compound, space group, case, method, result
Ce2RuAlO6, "P4/mmm, no. 123", at 2.5 gigapascals, DFT (PBEsol), volume change -1.127 %
Al4PSb3, "Pmm2, no. 25", -, DFT (PBEsol), ρ_calc 3.902 g/cm3; average nearest-neighbor distance 2.526 Å; a 4.234 Å; b 8.485 Å; lattice parameter c 5.973 Å; avg. NN distance at the Al site (4 neighbors) 2.597 Å